Crystal, Symmetry, Case, Theory, one-dimensional root-mean-square displacement of gallium at 298 K from r2SCAN [Å]
GaNZr2, P6_3/mmc, element: Ga, "r2SCAN, harmonic", 0.103
Zr5Ga2C3, R-3m, element: Ga, "r2SCAN, harmonic", 0.135